In8N7Sb [#8] | DFT-r2SCAN | E_f 0.06 eV/atom
Li2TaNbO6 [Amm2] | DFT-PBEsol | a 5.628 Å | length of lattice vector b 6.562 Å | cell length c 7.539 Å | volumetric mass density 4.577 g/cc | mean NN distance 1.897 Å | d_min(Nb–first shell) 1.776 Å
EuGe2-type calcium disilicide | rSCAN (remark: doubtful: it includes the strain energy of another functional's geometry) | E_f -0.40 eV/atom [measured: CaSi2 (R-3m): formation enthalpy = -151.04 kJ/mol]
Mn3AgN [#115], under biaxial strain of -1% in the (001) plane | DFT-PBE | density of electronic states g(E) within roughly 0.4 eV on either side of the Fermi level 0.809 states/eV per atom | maximum local spin moment 3.130 μB | ΔE vs. the undeformed cell 2.082 meV atom⁻¹ | average in-plane stress (tensile positive) -2.371 GPa [measured: unstrained Mn3AgN (Pm-3m): ordered moment = 3.1 μB (for Mn)]
zinc blende gallium nitride [#216] | PBE+D3(BJ) | energy relative to wurtzite 6.34 meV atom⁻¹
MoTe2, sheet, -0.5% biaxial strain in its plane | DFT-PBEsol (remark: without LO-TO splitting) | highest phonon wavenumber at q = 0 (without LO–TO splitting) 297 1/cm
platinum diselenide, sheet, in-plane uniaxial ε = +1.2%, ⊥ shortest lattice translation | DFT-PBE | EA 4.41 eV
MgZr2O5 [Cmcm], -0.75% biaxial strain in the (001) plane | HSE06@PBE | calculated Eg (direct) 6.563 eV
Zr3N2O3 [#63] | PBE0@PBE | calculated Eg (direct) 5.218 eV
Ba2ZrTiO6 [#225], under biaxial strain of -0.8% in the (110) plane | rigid-ion Morse (force field) | ΔE vs. the undeformed cell 1.841 meV atom⁻¹ | average in-plane stress (tensile positive) -2.721 GPa
CuAu-I GaAlAs2 | PET-MAD-S 1.6 (machine-learned potential) | atomic volume 22.9 Å³/atom
Mn2Ge2Se3Te [Pm] | LDA (VWN) | total magnetic moment per atom 1.18 μ_B/atom